Simulation summary

r2SCAN with half a core hole gives an O atom (of a hydroxyl; neighbours Ga at 1.92 Å (which has 4 O), Zn at 2.01 Å (4 O), Zn at 2.18 Å (4 O); H at 0.985 Å; 0.98 Å from the defect) at interstitial H (charge +1; as a hydroxyl; nearest metals Ga at 2.4 Å, Zn at 2.5 Å, Ga at 2.7 Å, Ga at 2.8 Å and Zn at 2.8 Å) in amorphous gallium zinc oxide with an atomic Ga:Zn ratio of 2:1 (1 eV broadening applied, energy calibrant: measured ZnO peak) (remark: not checked against measurements; a learned potential made the glass) a peak cross-section of the O K-edge absorption (1st of 2 peaks) of 1.45 Mb and a peak cross-section of the O K-edge absorption (2nd of 2 peaks) of 1.14 Mb. optB88-vdW//rev-vdW-DF2 gives the reaction SiFI3* → SiFI2* + I* on Ni/Si-terminated NiSi(010) (axes b < a < c) (remark: the same calculation in rev-vdW-DF2 missed its lab check; it probably has a faster way to split; no saddle, as the path falls straight to the products; a reactant or product has no intact minimum) an energy of the proposed path's top relative to the gas-phase reactant of -1.35 eV. r2SCAN+rVV10//rev-vdW-DF2 gives chd adsorbed on Mo(110) precovered with 2.3 (EtCp) per nm² (1.75 nm² cell, chd: 1,3-cyclohexadiene) (remark: the same calculation in rev-vdW-DF2 missed its lab check on clean surfaces) an adsorption energy (negative if bound) of -1.48 eV. transition-state theory on RPBE//r2SCAN+rVV10 predicts that the reaction SnH2* → SnH* + H* (decomposition of an adsorbed fragment; the group's H moves to a surface Ge atom that is bonded to its site) bridging neighbouring atoms of two dimers in one row (Si and Si) on otherwise clean Si<sub>0.5</sub>Ge<sub>0.5</sub>(001)-2×1 with its in-plane lattice constant fixed to that of Si (strain −2.0%) (2.36 nm² surface cell) (remark: r2SCAN+rVV10 missed its lab check on barriers; a state with two lone dangling bonds may have a lower, spin-polarized form; one random arrangement of the alloy) has a log10 of the rate constant of crossing the barrier in s⁻¹ (400 °C) of 8.7, a log10 of the rate constant of crossing the barrier in s⁻¹ (600 °C) of 9.6, a log10 of the rate constant of crossing the barrier in s⁻¹ (800 °C) of 10.2 and a log10 of the rate constant of crossing the barrier in s⁻¹ (1000 °C) of 10.6. r2SCAN+rVV10 gives a vacuum-separated HfO<sub>2</sub> (-101) slab containing 8 cation layers and constructed from the monoclinic structure (space group P21/c) (H<sub>2</sub>O coverage of 3 per 35 Å² on each side) (remark: not checked against measurements) a change from the bulk in the spacing between cation layers 1 and 2 (counted from the surface, mean of both faces) of 3.4 %, a change from the bulk in the spacing between cation layers 2 and 3 (counted from the surface, mean of both faces) of 1.0 %, a change from the bulk in the spacing between cation layers 3 and 4 (counted from the surface, mean of both faces) of 0.2 % and a change from the bulk in the spacing between cation layers 4 and 5 (counted from the surface, mean of both faces) of 0.8 %. rev-vdW-DF2 gives an ordered monolayer of the thiol C4H10S (R-SH → RS* + H*, R = butyl, H* on a surface anion) on bare monoclinic ZrO<sub>2</sub>(001) substrate (molecular coverage 3.73 nm⁻², 1 per periodic cell) a number of gauche bonds in the tails of 0 per cell, a mean number of bonds to the surface of 2 per molecule and a mean bond length from the molecule's S to the surface's Zr of 2.72 Å. HSE06 predicts that interstitial O at the Σ5 (310)[001] symmetric tilt grain boundary in diamond-cubic Si (charge state 0, single solute atom in a 0.94 nm² boundary cell) (remark: not checked against measurements) has a segregation energy from an interstitial site in bulk Si (negative if bound) (most stable site) of -0.57 eV. HSE06+D3(BJ) gives an O vacancy in the near-interface region of amorphous SiO<sub>2</sub> on a single MoS<sub>2</sub> layer (a-SiO<sub>2</sub> side, 4.0 Å from interface 2, site with 2 Si nearest neighbors) (remark: one site in one model; this method missed its lab check) an isotropic Si-29 hyperfine coupling of the atom with the most spin (charge state +1) of -1206.4 MHz. HSE06 on r2SCAN geometries predicts that an O atom (bonded to 1 In and 3 Zn; 3.31 Å from the defect) at interstitial H (charge +1; as a hydroxyl; nearest metals Zn at 2.2 Å, In at 2.5 Å, In at 2.7 Å, Zn at 2.8 Å and Zn at 2.9 Å) in amorphous In-Zn oxide (In:Zn = 1:2) (remark: such values missed their lab check; a learned potential made the glass) has a quadrupole coupling C_Q of ¹⁷O of -1.58 MHz. ωB97M-V/C-PCM//B3LYP-D4 predicts that the formation of Mo(O)<sub>2</sub>(OH)(NH<sub>2</sub>) and Mo(O)<sub>2</sub>Cl(OH) from HCl and Mo(O)<sub>2</sub>(OH)(NHMo(O)<sub>2</sub>(OH)) in an aqueous medium (non-ionized species at 1 mol·L⁻¹ in pure water, solvent not modeled explicitly) (remark: checked against only a few measurements) has a Gibbs energy of reaction at 25 °C of -77.8 kJ/mol. HSE06 gives Ti on C's site in C (Fd-3m) (charge +1, spin 1/2, about C1 symmetry, nucleus: C with 4 C at 1.52 to 1.55 Å, 3.86 Å from the atom with the most spin, the lower in isotropic coupling's size of 2 such) an isotropic ¹³C hyperfine coupling a of 15.0 MHz, an axial ¹³C hyperfine coupling b (A∥ = a + 2b) of 4.16 MHz, a net spin on the atom (in its Voronoi cell) of 0.029 electrons, a net s spin on the atom (in its PAW sphere) of 0.003 electrons and a net p spin on the atom (in its PAW sphere) of 0.020 electrons. ωB97X-D3(BJ) predicts that the reactant-side complex (gas-phase ligand exchange, AlHCl<sub>2</sub> + BH<sub>3</sub> → AlH<sub>2</sub>Cl + BH<sub>2</sub>Cl) (in the singlet electronic state) has a B-Cl distance (bond that the reaction forms) of 3.62 Å and a B-Cl Mayer bond order (bond that the reaction forms) of 0.00. r2SCAN+rVV10 gives a bilayer of boron phosphide on MoSSe (S-Mo-Se from the bottom) with its upper layer shifted 7/12 of the cell's long diagonal from AbA Ac stacking (sites lettered from the bottom, anions in capitals, strained to a common lattice, AbA Ba is at 1/3) (remark: not checked against measurements) an energy relative to AbA Ba stacking of -14.10 meV per unit cell, an interlayer spacing between the facing atomic planes of 3.532 Å and an electrostatic potential step (vacuum above minus below) of 895.7 mV. r2SCAN on PBEsol geometries gives randomly placed F atoms on Co sites in CoSi2 (Fm-3m) (12.1 per 100 lattice sites, or 36% of the Co sites) (remark: the lattice partly rebuilt itself on relaxing; a cell changed shape, which a film might not allow) a rough share of the projected density of states at the Fermi level (on Co) of 60 %, a rough share of the projected density of states at the Fermi level (on Si) of 37 % and a rough share of the projected density of states at the Fermi level (on F) of 3 %. HSE06 gives the H<sub>i</sub>–B<sub>Si</sub> center in zircon-type hafnium silicate (charge -1, spin 1/2, about C1 symmetry, nucleus: B with 3 O at 1.44 to 1.48 Å, part of the defect and with the most spin) (remark: this charge is never the stable one; in a test radical the isotropic part was over 25% off the all-electron value) a principal ¹¹B hyperfine value (smallest in size) of 193 MHz, a principal ¹¹B hyperfine value (middle in size) of 194 MHz, a principal ¹¹B hyperfine value (largest in size) of 281 MHz and a core-polarization part of the isotropic ¹¹B hyperfine coupling of -31.7 MHz. rev-vdW-DF2 predicts that H transfer from HCOOH* to hfac* to form Hhfac* and HCOO* on the Ir(100) surface (Hhfac: hexafluoroacetylacetone (enol), hfac: hexafluoroacetylacetonate) (remark: not checked against measurements) has a reaction energy (each species adsorbed separately) of -0.66 eV.